Q: What does r2SCAN meta-GGA give for the (100) surface of B2NP [P-4m2] (10.1 Å film)?
A: The ionization potential (IP) is 4.98 eV.